Calculated properties

PW91 predicts that the Ru-Co-Ir compound RuCoIr (space group P3m1, No. 156) (remark: not the ground state) has a density of states at the Fermi level of 1.210 states/eV per atom, a mean Fermi velocity of 4.126 10⁵ m/s, a spin polarisation near the Fermi level of -11.14 % and a largest spin moment on one atom of 1.239 μB.
PBEsol gives the Ag-Al compound AgAl (space group Pmmn, No. 59) (biaxially strained by +1.2% in the (010) plane) a density of states at the Fermi level of 0.241 states/eV per atom.
r2SCAN predicts that Au5As (space group R32) has a density of states at the Fermi level of 0.288 states/eV per atom.
PBEsol predicts that YInN2 (yttrium indium nitride) (space group P4/mmm, No. 123) (biaxially strained by +1% in the (001) plane) has a density of states at the Fermi level of 0.024 states/eV per atom, an energy relative to the unstrained cell of 2.570 meV/atom and a mean in-plane stress, positive in tension of 3.110 GPa.